{"formula": "Br6LuRb3", "sg": "R-3c", "xc": "DFT-PBE", "formation energy per atom [eV atom⁻¹]": -1.84}
{"formula": "CuFMnP2Sr2", "sg": "Pmmn", "xc": "DFT (r2SCAN)", "formation energy per atom [eV atom⁻¹]": -1.62}
{"formula": "Fe2LiNbO6", "sg": "Fdd2", "xc": "r²SCAN+U", "formation energy per atom [eV atom⁻¹]": -2.14}
{"formula": "F4MnNa", "sg": "C2/m", "xc": "hybrid DFT (HSE06)", "formation energy per atom [eV atom⁻¹]": -2.83}
{"formula": "U2Co2Sn", "sg": "P4/mbm", "case": "no spin", "xc": "DFT (r2SCAN)", "formation energy per atom [eV atom⁻¹]": -0.03}
{"formula": "Co3Na3Ni11O28", "sg": "P1", "xc": "r²SCAN+rVV10", "formation energy per atom [eV atom⁻¹]": -1.17}
{"formula": "Be2CsKO8V2", "sg": "P-3m1", "xc": "r²SCAN+rVV10", "formation energy per atom [eV atom⁻¹]": -2.69}
{"formula": "LaThN2I", "sg": "Cmcm", "xc": "DFT (r2SCAN)", "formation energy per atom [eV atom⁻¹]": -1.90}
{"formula": "HfRuTe", "sg": "F-43m", "case": "treated as non-magnetic", "xc": "DFT-PBE", "formation energy per atom [eV atom⁻¹]": -0.60}
{"formula": "GeMn3O12Pr4", "sg": "P-1", "xc": "r²SCAN+U", "formation energy per atom [eV atom⁻¹]": -2.92}
{"formula": "Tl2NiF6", "sg": "Fm-3m", "xc": "DFT (r2SCAN)", "formation energy per atom [eV atom⁻¹]": -1.95}
{"formula": "BaP2Ru2", "sg": "I4/mmm", "xc": "r²SCAN+rVV10", "formation energy per atom [eV atom⁻¹]": -1.08}
{"formula": "MnRu4SnV4", "sg": "R-3m", "xc": "DFT (r2SCAN)", "formation energy per atom [eV atom⁻¹]": -0.26}
{"formula": "At4Cs2I2Te", "sg": "I4/mmm", "xc": "r²SCAN+rVV10", "formation energy per atom [eV atom⁻¹]": -0.85}
{"formula": "HfPd3", "sg": "P6_3/mmc", "xc": "DFT-PBE", "formation energy per atom [eV atom⁻¹]": -0.83}
{"formula": "BaSb2O4", "sg": "C2/c", "xc": "DFT (r2SCAN)", "formation energy per atom [eV atom⁻¹]": -1.93}